DFT results

Cd₃Be₃SSe₅ (space group Cm, monoclinic) | MACE-MPA-0 (machine-learned potential) | bulk elastic modulus 59 GPa